DFT results

| formula | space group | system | functional | result |
|---|---|---|---|---|
| Au3AsSe4 | P-43m | - | HSE | DOS within ~0.2 eV of EF 0.311 states/eV per atom |
| Fe7Ni | Cmmm | +1.2% biaxial strain in the (001) plane | GGA-PBEsol | DOS within ~0.2 eV of EF 1.013 states/eV per atom; spin polarisation in the vicinity of the Fermi level 17.90 %; maximum site-projected spin moment 2.394 Bohr magnetons; average in-plane stress (tensile positive) 4.246 GPa |